- HfO₂ (monoclinic, (001) orientation) on SiO₂ (amorphous), O atom (bonded to 2 Hf at 1.92 to 1.97 Å with an angle of 109°; 3.2 Å from the defect's centre; 0.3 Å into the monoclinic HfO2 from the interface) at an O vacancy (charge -2; 3.5 Å into the monoclinic HfO2 from the interface) in a stack: HSE06 ΔSCF (remark: atoms' shifts narrowly missed their lab check; one small model of the interface) O 1s binding energy shift with respect to the average peak position within the monoclinic HfO₂ without the defect -1.88 eV
- amorphous InGaZnO₄ capped with amorphous SiO₂ (model no. 2), O atom (bonded to 2 Si at 1.60 to 1.64 Å with an angle of 123°; 3.5 Å from the defect's centre; 5.9 Å into the amorphous SiO2 from the other interface) at an O vacancy (charge 0; 5.7 Å into the amorphous SiO2 from the interface) in a stack: HSE06 ΔSCF (remark: atoms' shifts narrowly missed their lab check; one small model of the interface) O 1s core-level shift relative to the same atom in the defect-free structure -0.04 eV
- amorphous Al₂O₃ film on a β-Ga₂O₃(2̄01) substrate, O atom (bonded to 3 Al at 1.77 to 1.92 Å; 3.2 Å from the defect's centre; 3.2 Å into the amorphous Al2O3 from the interface) at an O vacancy with added H (charge +1; 0.9 Å into the amorphous Al2O3 from the interface) in a stack: r2SCAN ΔSCF on HSE06 geometries (remark: atoms' shifts narrowly missed their lab check; one small model of the interface; the glass has partly ordered; includes this model's interface dipole) O 1s core-level shift (CLS) relative to the mean line inside the defect-free β-Ga₂O₃ 0.56 eV
- amorphous indium-gallium oxide (1:2 In:Ga), O atom (neighbours Ga at 1.75 Å (which has 3 O), In at 2.15 Å (5 O), In at 2.26 Å (7 O); 2.79 Å from the defect) at an O vacancy (charge +2; the missing O was bonded to 2 Ga; nearest metals Ga at 2.2 Å, Ga at 2.7 Å, Ga at 2.9 Å, In at 3.4 Å and In at 3.5 Å): HSE06 ΔSCF on r2SCAN geometries (remark: not checked against measurements; a learned potential made the glass; without the cell's charged background, about 0.2 eV higher per unit of positive charge) O 1s XPS binding energy shift vs. the mean over O atoms in the defect-free film 0.26 eV
- amorphous indium-gallium oxide (1:5 In:Ga), O atom (of a hydroxyl; neighbours Ga at 1.87 Å (which has 4 O), In at 2.19 Å (5 O); H at 0.999 Å; 1.0 Å from the defect) at interstitial H (charge +1; as a hydroxyl; nearest metals Ga at 2.4 Å, In at 2.6 Å, Ga at 2.7 Å, Ga at 2.9 Å and Ga at 3.0 Å): LAK ΔSCF on r2SCAN geometries (remark: a learned potential made the glass; without the cell's charged background, about 0.2 eV higher per unit of positive charge) O 1s XPS binding energy shift vs. the mean over O atoms in the defect-free film 1.37 eV
- amorphous indium-zinc oxide (1:1 In:Zn), O atom (of a hydroxyl; neighbours Zn at 2.04 Å (which has 4 O), Zn at 2.11 Å (5 O), Zn at 2.14 Å (4 O); H at 0.974 Å; 0.97 Å from the defect) at interstitial H (charge -1; as a hydroxyl; nearest metals Zn at 2.4 Å, Zn at 2.5 Å, Zn at 2.6 Å, Zn at 2.8 Å and In at 3.3 Å): HSE06 ΔSCF on r2SCAN geometries (remark: a learned potential made the glass; it may ionize in a larger cell; metals trap two of the electrons, and in HSE06 such forms are almost never as stable as charge +1; without the cell's charged background, about 0.2 eV higher per unit of positive charge) O 1s XPS binding energy shift vs. the mean over O atoms in the defect-free film 0.90 eV
- bare monoclinic HfO2(-111), O atom (bonded to C and Si, and to Hf of the surface; one of 3 alike) of intact adsorbed Si(OEt)4, coverage 0.76 per nm²: r2SCAN ΔSCF on r2SCAN+rVV10 geometries (remark: not checked against measurements) O 1s core-level shift relative to O bonded to C and Si in gas-phase TEOS 0.27 eV, initial-state part of the O 1s shift (relative to O bonded to C and Si in gaseous Si(OEt)4) 1.79 eV, final-state (screening) part of the O 1s shift (relative to O bonded to C and Si in gaseous Si(OEt)4) -1.52 eV
- heterostructure of SiO₂ on 4H-SiC with (11̄00) substrate orientation, O atom (bonded to 1 H at 1.00 Å, 1 C at 1.52 Å and 1 Si at 1.84 Å; bonded to the added H; 1.1 Å into the amorphous SiO2 from the interface) at interstitial H (charge +1; 1.3 Å into the amorphous SiO2 from the interface) in a stack: r2SCAN ΔSCF on HSE06 geometries (remark: atoms' shifts narrowly missed their lab check; one small model of the interface) O 1s core-level shift relative to the same atom in the defect-free structure 3.26 eV
- bare Mo(110), O atom (bonded to C and Ru, and to 2 Mo of the surface) of intact adsorbed Ru(acac)3, coverage 0.65 per nm²: r2SCAN ΔSCF on r2SCAN+rVV10 geometries (remark: not checked against measurements; partly dissociated, with a bond stretched by over 18%; at best metastable, as a reacted form is lower) XPS chemical shift of O 1s vs. O bonded to 2 H in H₂O(g) (adsorbate-free surface work function added) -3.55 eV, oxygen 1s chemical shift (initial-state part, relative to oxygen bonded to 2 H in H₂O vapour, after adding the work function of the surface without adsorbates) 1.92 eV, final-state (FS) term of the O 1s CLS (ref. O bound to 2 H in H₂O gas, adsorbate-free surface WF added) -5.47 eV
- amorphous phase of In-Ga-Zn-O with 2:3:1 cation stoichiometry, O atom (neighbours Ga at 1.87 Å (which has 4 O), Zn at 2.03 Å (4 O), In at 2.19 Å (4 O); 2.61 Å from the defect) at interstitial H (charge -1; as H on metal; nearest metals Ga at 1.6 Å, In at 1.9 Å, Ga at 2.9 Å, In at 3.3 Å and Ga at 3.4 Å): r2SCAN ΔSCF (remark: not checked against measurements; a learned potential made the glass; usually not the lowest form at this charge; includes a lasting rearrangement of the glass; without the cell's charged background, about 0.2 eV higher per unit of positive charge) O 1s XPS binding energy shift vs. the mean over O atoms in the defect-free film -0.43 eV
- amorphous phase of In-Ga-Zn-O with 3:2:1 cation stoichiometry, O atom (of a hydroxyl; neighbours Ga at 1.90 Å (which has 4 O), Zn at 2.00 Å (5 O); H at 1.000 Å; 1.0 Å from the defect) at interstitial H (charge +1; as a hydroxyl; nearest metals Ga at 2.2 Å, Ga at 2.4 Å, Zn at 2.5 Å, In at 3.0 Å and In at 3.0 Å): HSE06 ΔSCF on r2SCAN geometries (remark: a learned potential made the glass; without the cell's charged background, about 0.2 eV higher per unit of positive charge) O 1s XPS binding energy shift vs. the mean over O atoms in the defect-free film 1.42 eV
- hydroxylated alpha-phase Al₂O₃ (0001) with 15.3 × 10¹⁴ bridging OH groups per cm², O atom (in a molecule with no bond to the surface; bonded to C and Si; accepting 2 H bonds from O) of intact adsorbed SiMe3(OMe), coverage 0.73 per nm²: PBEsol ΔSCF on r2SCAN+rVV10 geometries (remark: not checked against measurements) core-level O 1s binding-energy shift (relative to O bonded to C and Si in gaseous SiMe3(OMe)) -0.59 eV
- a-HfO₂/1L-WS₂ heterostructure, O atom (bonded to 3 Hf at 2.02 to 2.20 Å; 2.2 Å from the defect's centre; 4.1 Å into the amorphous HfO2 from the interface) at an O vacancy (charge +2; 3.2 Å into the amorphous HfO2 from the interface) in a stack: PBEsol ΔSCF on HSE06+D3(BJ) geometries (remark: atoms' shifts narrowly missed their lab check; one small model of the interface) O 1s BE shift (reference: mean peak position inside the amorphous HfO₂, defect absent) 0.73 eV, O 1s core-level shift in the initial-state approximation, relative to the average for atoms inside the amorphous HfO₂ in the absence of the defect 0.83 eV, O 1s CLS, screening part (ref. mean line inside defect-free a-HfO₂) -0.10 eV
- amorphous InGaZnO4, O atom (neighbours Ga at 1.85 Å (which has 4 O), In at 2.12 Å (5 O), In at 2.14 Å (5 O); 3.62 Å from the defect) at an O vacancy with one H 2.4 Å away (charge -1; as H on metal; the missing O was bonded to 3 In and 1 Ga; the metals nearest to the vacant site are Ga at 1.4 Å, In at 1.9 Å, In at 2.1 Å, In at 2.5 Å and Ga at 3.4 Å): r2SCAN ΔSCF (remark: not checked against measurements; a learned potential made the glass; it may ionize in a larger cell; metals trap two of the electrons, and in HSE06 such forms are almost never as stable as charge +1; without the cell's charged background, about 0.2 eV higher per unit of positive charge) O 1s XPS binding energy shift vs. the mean over O atoms in the defect-free film -0.19 eV
- amorphous Ga2O3, hydroxyl's O at interstitial H (charge +1): r2SCAN ΔSCF (remark: a learned potential made the glass; without the cell's charged background, about 0.2 eV higher per unit of positive charge; some sites include a lasting rearrangement of the glass) avg. ΔBE(O 1s) (31 sites, vs. mean O BE of the defect-free film) 1.39 eV, lowest O 1s core-level shift among 31 sites, relative to the mean O 1s binding energy of the defect-free film 0.75 eV, O 1s core-level shift (CLS) from the mean O 1s BE of the defect-free film, maximum across 31 sites 1.97 eV, mean O 1s core-level binding-energy shift over the 26 sites bonded to 2 Ga (relative to the O mean in the defect-free film) 1.39 eV, mean O 1s core-level binding-energy shift over the 5 sites bonded to 3 Ga (relative to the O mean in the defect-free film) 1.36 eV
- amorphous HfO₂ film on amorphous In₃GaZn₂O₈, O atom (bonded to 1 Zn at 1.98 Å and 2 Hf at 2.02 to 2.04 Å; 2.2 Å from the defect's centre; 1.5 Å into the amorphous HfO2 from the interface) at an O vacancy with added NH (charge +2; 0.4 Å into the amorphous In3GaZn2O8 from the interface) in a stack: HSE06 ΔSCF (remark: atoms' shifts narrowly missed their lab check; one small model of the interface; includes a wider rearrangement of the stack; the passivant doesn't stay bonded at the defect; a lower structure may be missing) O 1s BE shift (reference: mean peak position inside the amorphous HfO₂, defect absent) -0.17 eV
- Al₂O₃/As-terminated In₀.₅Ga₀.₅As(001), O atom (bonded to 3 Al at 1.80 to 1.84 Å; 3.0 Å from the defect's centre; 1.8 Å into the amorphous Al2O3 from the interface) at an As dangling bond (backed by one Al, one Ga and one In) with O in place of the As (charge 0; 0.7 Å into the In0.5Ga0.5As from the interface) in a stack: HSE06 ΔSCF (remark: atoms' shifts narrowly missed their lab check; one small model of the interface; the alloy is an ordered stand-in) O 1s core-level shift relative to the same atom in the defect-free structure -0.31 eV
- amorphous phase of In-Ga-Zn-O with 5:1:6 cation stoichiometry, O atom (neighbours Zn at 1.86 Å (which has 3 O), In at 2.07 Å (4 O), In at 2.11 Å (5 O); 2.5 Å from the defect) at an O vacancy holding one H (charge +1; as H on metal; the missing O was bonded to 3 In and 1 Ga; nearest metals Ga at 1.7 Å, In at 2.4 Å, In at 2.4 Å, In at 2.8 Å and Zn at 3.5 Å): LAK ΔSCF on r2SCAN geometries (remark: not checked against measurements; a learned potential made the glass; without the cell's charged background, about 0.2 eV higher per unit of positive charge) O 1s XPS binding energy shift vs. the mean over O atoms in the defect-free film 0.11 eV
- amorphous indium-zinc oxide (1:3 In:Zn), O atom (of a hydroxyl; neighbours Zn at 2.02 Å (which has 4 O), Zn at 2.06 Å (4 O), In at 2.20 Å (5 O); H at 0.990 Å; 0.99 Å from the defect) at interstitial H (charge +1; as a hydroxyl; nearest metals Zn at 2.4 Å, Zn at 2.4 Å, Zn at 2.6 Å, Zn at 2.6 Å and In at 2.6 Å): r2SCAN ΔSCF (remark: a learned potential made the glass; without the cell's charged background, about 0.2 eV higher per unit of positive charge) O 1s XPS binding energy shift vs. the mean over O atoms in the defect-free film 1.86 eV
- β-Si₃N₄(0001) (6.0 NH₂/nm², 6.0 NH/nm²), O atom (in C2CoNO3; bonded to N) of the adsorbed product of the step Co(CO)3(NO) → Co(CO)2(NO)* + CO, coverage 0.67 per nm²: r2SCAN ΔSCF on r2SCAN+rVV10 geometries (remark: not checked against measurements; the product may have lower forms; less sure, as electrons probably drifted into a level that the hole pulls down) EB(O 1s) − EB(O 1s, O bonded to N in Co(CO)₃(NO) gas) -3.22 eV, core-hole screening part of the O 1s CLS relative to O bonded to N in an isolated Co(CO)₃(NO) molecule -1.02 eV
- amorphous phase of In-Ga-Zn-O with 3:1:2 cation stoichiometry, O atom (neighbours Zn at 1.97 Å (which has 4 O), In at 2.09 Å (6 O), In at 2.22 Å (4 O), In at 2.33 Å (6 O); 3.73 Å from the defect) at an O vacancy holding one H (charge -1; as H on metal; the missing O was bonded to 3 In and 1 Ga; nearest metals In at 2.0 Å, Ga at 2.1 Å, In at 2.2 Å, In at 2.2 Å and Zn at 3.3 Å): HSE06 ΔSCF on r2SCAN geometries (remark: not checked against measurements; a learned potential made the glass; it may ionize in a larger cell; metals trap two of the electrons, and in HSE06 such forms are almost never as stable as charge +1; without the cell's charged background, about 0.2 eV higher per unit of positive charge) O 1s XPS binding energy shift vs. the mean over O atoms in the defect-free film -0.62 eV
- amorphous Al2O3 on amorphous InGa3Zn2O8, O atom (bonded to 3 Al at 1.80 to 2.01 Å; 5.1 Å from the defect's centre; 3.2 Å into the amorphous Al2O3 from the interface) at an O vacancy (charge +2; 1.2 Å into the amorphous Al2O3 from the interface) in a stack: HSE06 ΔSCF (remark: atoms' shifts narrowly missed their lab check; one small model of the interface; includes a wider rearrangement of the stack; atoms move off their sites) O 1s BE shift (reference: mean peak position inside the amorphous Al₂O₃, defect absent) 0.46 eV
- bare (100)-oriented copper surface, O atom (in OH; bonded to H, and to 4 Cu of the surface) of the adsorbed product of the step H2O → OH* + H* (H2O dissociates at a bond to H), coverage 0.99 per nm²: r2SCAN ΔSCF on r2SCAN+rVV10 geometries (remark: not checked against measurements; the product may have lower forms) XPS chemical shift of O 1s vs. O bonded to 2 H in H₂O(g) (adsorbate-free surface work function added) -3.91 eV, oxygen 1s chemical shift (initial-state part, relative to oxygen bonded to 2 H in H₂O vapour, after adding the work function of the surface without adsorbates) 1.22 eV, final-state (FS) term of the O 1s CLS (ref. O bound to 2 H in H₂O gas, adsorbate-free surface WF added) -5.13 eV
- hydroxylated α-cristobalite SiO₂(101) (single silanols, 4.9 OH/nm²), O atom (in C4H12NO3Si; bonded to H and O; donating an H bond to O) of the adsorbed product of the step O-SiH2(NEt2)* + O3 → O-SiH2(NEtCHMe-OOOH)* (earlier: SiH2(NEt2)2 binds at O-H and loses NEt2 as HNEt2), coverage 0.61 per nm²: r2SCAN ΔSCF on r2SCAN+rVV10 geometries (remark: not checked against measurements; the product may have lower forms; less sure, as electrons probably drifted into a level that the hole pulls down) O 1s core-level shift with respect to O bound to another O in gaseous O₃ -2.35 eV, core-hole relaxation part of ΔEB(O 1s) w.r.t. O bound to a neighbouring O in gas-phase O₃ -1.45 eV
- amorphous phase of In-Ga-Zn-O with 1:3:6 cation stoichiometry, O atom (neighbours Zn at 1.87 Å (which has 4 O), Zn at 1.97 Å (4 O), Zn at 2.03 Å (4 O), In at 2.23 Å (5 O); 3.72 Å from the defect) at an O vacancy (charge +2; the missing O was bonded to 1 In and 3 Zn; nearest metals Zn at 2.0 Å, Zn at 2.0 Å, In at 2.4 Å, Zn at 2.5 Å and Zn at 2.9 Å): LAK ΔSCF on r2SCAN geometries (remark: not checked against measurements; a learned potential made the glass; without the cell's charged background, about 0.2 eV higher per unit of positive charge) O 1s XPS binding energy shift vs. the mean over O atoms in the defect-free film 0.07 eV
- zircon (ZrSiO₄), P–P defect pair (P_Si–P_Si), charge 0, atom: O with 1 P at 1.55 Å and 2 Zr at 2.21 to 2.37 Å, 1.5 Å from the defect: HSE06 ΔSCF on r2SCAN geometries (remark: such values missed their lab check) O 1s core-level shift relative to the perfect crystal 1.17 eV
- rutile titanium dioxide (P4₂/mnm), Al–vacancy defect pair (Al_Ti–V_O), charge +1, atom: O with 1 Al at 1.87 Å and 2 Ti at 1.93 to 1.98 Å, 1.9 Å from the defect: PBEsol ΔSCF on r2SCAN geometries (remark: such values missed their lab check) O 1s core-level shift relative to the perfect crystal 0.03 eV
- pristine RuAl (110) facet, O atom (bonded to C; O-C 1.18 Å; one of 2 alike) of intact adsorbed dicobalt hexacarbonyl tert-butylacetylene, coverage 1.00 per nm²: r2SCAN ΔSCF on r2SCAN+rVV10 geometries (remark: not checked against measurements; partly dissociated, with a bond stretched by over 18%; at best metastable, as a reacted form is lower) ΔEB(O 1s) + Φ(adsorbate-free surface), relative to gaseous Co2(CO)6(HC≡CtBu), O bonded to C -4.03 eV, initial-state part of the O 1s shift (relative to O bonded to C in gaseous CCTBA, after adding the adsorbate-free surface's work function) -1.33 eV, final-state (screening) part of the O 1s shift (relative to O bonded to C in gaseous CCTBA, after adding the adsorbate-free surface's work function) -2.70 eV
- bare (111)-oriented rhodium surface, O atom (in C5H7O2; bonded to C, and to Rh of the surface) of the adsorbed product of the step Cu(acac)2 → Cu(acac)* + acac*, coverage 1.01 per nm²: RPBE ΔSCF on r2SCAN+rVV10 geometries (remark: not checked against measurements; the product may have lower forms) XPS chemical shift of O 1s vs. O bonded to 2 H in H₂O(g) (adsorbate-free surface work function added) -4.71 eV
- amorphous indium-gallium oxide (3:1 In:Ga), O atom (neighbours Ga at 1.96 Å (which has 5 O), In at 2.22 Å (4 O), In at 2.25 Å (6 O), In at 2.27 Å (5 O); 2.55 Å from the defect) at an O vacancy holding one H (charge -1; as H on metal; the missing O was bonded to 3 In and 1 Ga; nearest metals In at 2.1 Å, In at 2.2 Å, Ga at 2.5 Å, In at 2.7 Å and In at 3.6 Å): r2SCAN ΔSCF (remark: not checked against measurements; a learned potential made the glass; it may ionize in a larger cell; metals trap two of the electrons, and in HSE06 such forms are almost never as stable as charge +1; without the cell's charged background, about 0.2 eV higher per unit of positive charge) O 1s XPS binding energy shift vs. the mean over O atoms in the defect-free film 0.41 eV
- Si₀.₇₅Ge₀.₂₅(110) strained to Si, with nitrided SiO₂ on top, O atom (bonded to 2 Si at 1.61 to 1.64 Å with an angle of 159°; 3.1 Å from the defect's centre; 0.7 Å into the amorphous SiO2 from the interface) at a Si dangling bond (backed by two Si and one Ge) (charge 0; spin moment 1 μB; 0.7 Å into the Si0.75Ge0.25 from the interface) in a stack: HSE06 ΔSCF (remark: atoms' shifts narrowly missed their lab check; one small model of the interface; the mean of any spin-split line) O 1s core-level shift relative to the same atom in the defect-free structure -0.01 eV
- amorphous ZrO2 on amorphous Al2O3, O atom (bonded to 3 Al at 1.75 to 1.96 Å; 4.3 Å from the defect's centre; 4.7 Å into the amorphous Al2O3 from the interface) at an O vacancy (charge +2; 3.0 Å into the amorphous Al2O3 from the interface) in a stack: HSE06 ΔSCF (remark: atoms' shifts narrowly missed their lab check; one small model of the interface; includes a wider rearrangement of the stack; includes this model's interface dipole) O 1s BE shift (reference: mean peak position inside the amorphous ZrO₂, defect absent) 1.35 eV